crystal, symmetry, functional, result
BiCaSrSbO6, "P222, orthorhombic", DFT (r2SCAN), Sb NQCC (absolute value) 12.2 MHz; highest Sb NQR frequency 3.42 MHz
MgCrB4, P6/mmm, DFT (r2SCAN), Cr NQCC (absolute value) 7.37 MHz; highest Cr NQR frequency 3.76 MHz; electric field gradient V_zz at B 0.96 ×10²¹ V/m²; quadrupole asymmetry parameter for boron 0.13; B NQCC (absolute value) 0.940 MHz; highest B NQR frequency 0.472 MHz
Ni2RuRh5, I4/mmm, DFT (r2SCAN), Ru NQCC (absolute value) 7.01 MHz; highest Ru NQR frequency 2.10 MHz
V2TaSb, "Ama2, orthorhombic", DFT (r2SCAN), Sb NQCC (absolute value) 34.6 MHz; highest Sb NQR frequency 10.2 MHz
AlScY2, "Imm2, orthorhombic", DFT (r2SCAN), Al NQCC (absolute value) 1.40 MHz; highest Al NQR frequency 0.383 MHz
ordered Ba0.5Ca0.5CuAs, "P-3m1, trigonal", DFT (r2SCAN), Ca NQCC (absolute value) 0.195 MHz; highest Ca NQR frequency 0.042 MHz; electric field gradient V_zz at Cu 10.1 ×10²¹ V/m²; quadrupole asymmetry parameter for copper 0.00; Cu NQCC (absolute value) 53.5 MHz; highest Cu NQR frequency 26.7 MHz
Ca2Au3ZnSi4, P-4m2, DFT (r2SCAN), Zn NQCC (absolute value) 10.1 MHz; highest Zn NQR frequency 3.03 MHz
Cs2VF6, Immm, r2SCAN+U, V NQCC (absolute value) 14.1 MHz; highest V NQR frequency 3.01 MHz